Calculated properties

crystal  space group  system  measured  theory  remark  result
monoclinic Ba2N2F  #15  (001) biaxial strain, ε = +2%  -  DFT-LDA  -  density of states N(E) averaged over approximately EF ± 0.2 eV 0.415 states/eV per atom
1T-ZrTe2  #164  uniaxial strain ε = +2% along [11-20]  -  rVV10  -  lowest zone-center optical phonon frequency (negative if imaginary) 96.53 cm-1
YGe2  I4/mmm  -  -  DFT (PBEsol)  -  density of states N(E) averaged over approximately EF ± 0.2 eV 0.374 states/eV per atom; average electron speed at the Fermi level 7.296 10⁵ m/s
monoclinic GaInCdSe2Te2  #5  P = 2 GPa  -  HSEsol  -  computed smallest direct gap 1.812 eV
TaWSe3S  Pm  -  -  HISS+SOC  -  density of states N(E) averaged over approximately EF ± 0.2 eV 0.333 states/eV per atom
tetragonal Ga4AsBi3  #121  -  -  SevenNet-0 (machine-learned potential)  without LO-TO splitting  maximum zone-center phonon frequency (no LO-TO splitting) 187 cm-1
delafossite CoPtO2  -  applied [1-100]–[11-20] shear of +3%  -  r2SCAN meta-GGA  -  density of states N(E) averaged over approximately EF ± 0.2 eV 0.117 states/eV per atom; isotropically averaged Drude plasma energy 4.820 eV; orientationally averaged ρλ figure of merit 22.34 10⁻¹⁶ Ω m²; strain energy per atom 3.075 meV atom⁻¹; τ 3.294 GPa
orthorhombic SnGe3Si6  #44  (100) biaxial strain, ε = +1.5%  -  BEEF-vdW  -  strain energy per atom 5.104 meV atom⁻¹; average in-plane stress (tensile positive) 2.418 GPa
triclinic AlTlZnSeTe3  #1  -  -  DFT (PBEsol)  -  lowest zone-center optical phonon frequency (negative if imaginary) 47.43 cm-1
tetragonal ZnFe2Au  #123  -  -  r²SCAN+SOC  -  computed bandgap energy 0.00 eV
orthorhombic TeO2  #43  uniaxial strain ε = -1% along [010]  unstrained TeO2 (α, P41212): optical gap 3.75 eV  HSEsol  -  computed bandgap energy 4.35 eV
Ni3SnN  Pm-3m  +1.5% biaxial strain in the (111) plane  -  LAK  -  density of states N(E) averaged over approximately EF ± 0.2 eV 0.620 states/eV per atom; strain energy per atom 2.781 meV atom⁻¹; average in-plane stress (tensile positive) 2.474 GPa
tetragonal Cu2Hf  #139  -  -  r2SCAN meta-GGA  -  calculated density 11.40 g/cm³; average nearest-neighbor distance 2.629 Å; cell length a 3.260 Å; unit-cell parameter c 8.374 Å; ⟨d⟩ from the Hf site to its 12 NNs 2.824 Å
trigonal Cu2NaTlSe2  #164  -  -  r2SCAN meta-GGA  doubtful  unit-cell parameter c 8.980 Å
Cd2SeTe  P3m1  -  -  DFT-LDA  doubtful: the gap is so narrow that the bands may be crossed or inverted  computed bandgap energy 0.05 eV
tetragonal AlNi2Mo  #123  -  -  r2SCAN meta-GGA  -  heat of formation -0.30 eV atom⁻¹
CdZnSnSe4  I-4  +2% biaxial strain in the (001) plane  -  r2SCAN meta-GGA  without LO-TO splitting  maximum zone-center phonon frequency (no LO-TO splitting) 236 cm-1
double perovskite NbAlSr2O6  -  uniaxial strain ε = +0.8% along [110]  -  HSE06 hybrid DFT  -  computed smallest direct gap 4.478 eV
tetragonal InSrBa2O  #123  -  -  MS2  doubtful: it includes the strain energy of another functional's geometry  heat of formation -1.32 eV atom⁻¹
monoclinic ScLaNa2SeS3  #6  -  -  r²SCAN+rVV10  -  cell volume per atom 23.2 A^3/atom
rhombohedral AuTi2C  #166  -  -  r2SCAN meta-GGA  -  heat of formation -0.77 eV atom⁻¹
HfTiNi2W2  Imm2  -  -  HSE12s  -  cell volume per atom 15.3 A^3/atom
BeZnGe2N4  I-4  -  -  PET-OMat-S (machine-learned potential)  -  bulk modulus B 173 GPa
cubic ScBaO3  #221  -  -  r2SCAN meta-GGA  -  density of states N(E) averaged over approximately EF ± 0.2 eV 1.080 states/eV per atom; isotropically averaged Drude plasma energy 2.777 eV; orientationally averaged ρλ figure of merit 13.34 10⁻¹⁶ Ω m²